First-principles data

According to rev-vdW-DF2, CHCHCHC adsorbed on the Rh (100) facet has a sum of net atomic Bader charges over the adsorbate of -0.57 e, a change in work function due to adsorption of one adsorbate per 1.16 nm² of -0.48 eV and a highest unscaled harmonic adsorbate frequency ω_max of 3052 cm⁻¹.